DFT results

When the reaction O-Zr(NEtMe)3* + NH2 → O-Zr(NEtMe)2(NMeCHMe)* + NH3 (hydrogen abstraction by a radical; following O-H* + Zr(NEtMe)4 → O-Zr(NEtMe)3* + HNEtMe; the grafted Zr is bonded to one O and one OH of the surface) on hydroxylated α-cristobalite SiO2(101) (single silanols, 4.9 OH/nm²) (slab area 1.63 nm² per cell) is calculated with RPBE//r²SCAN+rVV10 (remark: not checked against measurements; depends by tenths of an eV on whether the radical is hydrogen-bonded; depends on whether the radical takes a hydrogen bond; the saddle may be that of another motion), the activation barrier (from the adsorbed state) is 0.00 eV, the transition-state energy (relative to the separated reactants) is -0.13 eV, the reverse barrier (from the adsorbed products) is 0.81 eV and the overall barrier (largest rise from any state to a later one, desorption included) is 0.00 eV.

We ran RPBE//r²SCAN+rVV10 on the etch step (*Ge)SiI3 + HF(g) → *GeH + SiI3F(g) (HF breaking the last Si-Ge back bond) on (111) surface of germanium with every outermost atom terminated by a single hydrogen atom (supercell cross-section 1.25 nm²) (remark: r2SCAN+rVV10 missed its lab check on barriers; a lower path may exist) and found that its activation barrier (from the adsorbed state) is 1.87 eV, its transition-state energy (relative to the separated reactants) is 1.85 eV and its reverse barrier (from the adsorbed products) is 3.01 eV.